{"formula": "iron arsenide Fe₂As", "sg": "P4/nmm", "case": "ferromagnetically ordered", "lab value": "Fe2As (Cu2Sb type, P4/nmm): ordered moment = 1.28 μB (for Fe, M(I) site)", "xc": "SCAN", "density of states N(E) averaged over approximately E_F ± 0.2 eV [states/eV per atom]": 0.725, "spin polarisation of the electronic states near the Fermi level [%]": -26.40, "maximum local spin moment [μB]": 2.718}